{"formula": "Al2Lu", "sg": "Fd-3m, no. 227", "case": "aluminum-site vacancy (V_Al)", "xc": "DFT-PBEsol", "remark": "the same calculation in r2SCAN missed its lab check on diffusion in compounds", "migration barrier [eV]": 0.70, "activation energy for diffusion (formation + migration), stoichiometric crystal at 300 °C [eV]": 2.31}
{"formula": "CuAu-I ordered InGaAs2", "sg": "P-4m2", "case": "Zn migration by the interstitial mechanism, an ordered alloy, path: the lowest for long-range travel within one plane, charge +2", "xc": "DFT-r2SCAN", "remark": "not checked against measurements", "migration barrier [eV]": 0.73}